Calculated properties

Formula	System	Method	Remark	Result
formation of [Ce(H2PO4)(H2O)7]²⁺ from [Ce(H2O)8]³⁺ and H2PO4⁻ in aqueous solution with release of H2O	ligand, in any protonation state: phosphate	r2SCAN-D4/SMD//B3LYP-D4 with 12 explicit outer waters	the same calculation in ωB97M-V/SMD missed its lab check; the method's mean absolute error on like measurements is 1.9 log units; Ce's f orbital was held fixed, which can move it by several kJ/mol	log10 of the association constant at 25 °C 1.0
ligand exchange [Cu(H2O)6]²⁺ + C4H4NO2⁻ ⇄ [Cu(C4H4NO2)(H2O)4]⁺ + 2 H2O in aqueous medium	ligand, in any protonation state: succinimidate	ωB97M-V/SMD//B3LYP-D4 with no outer waters	this method missed its lab check; the method's mean absolute error on like measurements is 8.1 log units	log10 of the association constant at 25 °C 13.4; standard free energy of reaction (ΔG°_r, 25 °C) -76.3 kJ mol⁻¹
aqueous equilibrium [TeF4(H2O)] + F⁻ ⇌ [TeF5(H2O)]⁻	-	PBE0-D3(BJ)/SMD//B3LYP-D4 with 12 explicit outer waters	the same calculation in ωB97M-V/SMD missed its lab check; the method's mean absolute error on like measurements is 2.2 log units	log10 of the association constant at 25 °C -0.8
the aqueous equilibrium [Ru(H2O)6]²⁺ + C2H2N3⁻ ⇌ [Ru(C2H2N3)(H2O)5]⁺ + H2O	ligand, in any protonation state: 1,2,4-triazole	ωB97M-V/C-PCM//B3LYP-D4 with no outer waters	the same calculation in ωB97M-V/SMD missed its lab check	log10 of the association constant at 25 °C 17.9